Simulation summary

Within transition-state theory on optB88-vdW//r2SCAN+rVV10, the reaction HfCp2Cl2 → Hf(C5H5)2Cl* + Cl* (HfCp2Cl2 = dichlorobis(cyclopentadienyl)hafnium) at a full inhibitor layer of acetylacetone (enol) (bound by Hacac → C5H7O2* + ½ H2; 2.7 per nm²) on W (110), bare (1.48 nm² cell, gas at 10 Pa) (remark: not checked against measurements; a product has no bond to the surface, and might desorb; other bonds change too; the inhibitors move aside, over an unknown barrier; with estimated vibrations) is found to have a lg(k_rev/s⁻¹), T = 250 °C of 12.9.
Within transition-state theory on r2SCAN+rVV10, the reaction [C4H10O3P]* + MoCl5 → Cl* + [C4H10O3P]MoCl4* at a full inhibitor layer of butylphosphonic acid (bound by BuPO3H2 → PC4H10O3* + ½ H2; 5.7 per nm²), less one molecule per cell, on bare Ru(0001) (1.57 nm² cell, gas at 10 Pa) (remark: not checked against measurements; each molecule is taken to wait as the bound ion; from a constrained structure, not a true saddle; includes a rearrangement of the surface; other bonds change too; the reference layer relaxed to a lower form; the top may be a constrained point on the way into the layer; with estimated vibrations) is found to have a lg(k_rev/s⁻¹), T = 400 °C of -5.3.